Simulation summary

TASK predicts that a V_O carrying 2 extra H atoms near the amorphous Al2O3/single-layer MoS2 interface (distance from interface 1 into the amorphous Al2O3: 1.5 Å) (remark: one site in one model; shallow levels aren't counted; the passivant doesn't stay bonded at the defect; includes a wider rearrangement of the stack; the defect moves or rebonds away from this site) has a stable defect charge at E_F = E_V of 1L-MoS2 of 4 e and a stable charge state with the Fermi level at the conduction band minimum of monolayer MoS2 of 0.00 e.
TASK predicts that a Mo vacancy near the amorphous HfO2/monolayer MoS2 interface (depth 3.1 Å in the MoS2 monolayer from interface 2, 6 S neighbours) (remark: one site in one model; shallow levels aren't counted; the carrier is trapped on other atoms nearby; a broken-symmetry spin state) has a stable defect charge at E_F = E_V of 1L-MoS2 of 4 e and a stable charge state with the Fermi level at the conduction band minimum of monolayer MoS2 of -2 e.